Computed values

According to DFT (r2SCAN), SrSnGe in P3m1 has a D(E$_F$) of 0.059 per eV per atom. According to DFT (r2SCAN), rhombohedral NaHCl$_2$ in R$\bar{3}$m has a V$_{zz}$ at the Na nucleus of 0.171 ×10²¹ V/m², an EFG asymmetry (Na) of 0.00, a Na NQCC (absolute value) of 0.431 MHz, a maximum sodium nuclear quadrupole resonance (NQR) frequency of 0.215 MHz, a V$_{zz}$ at the H nucleus of 0.59 ×10²¹ V/m² and an EFG asymmetry (H) of 0.00.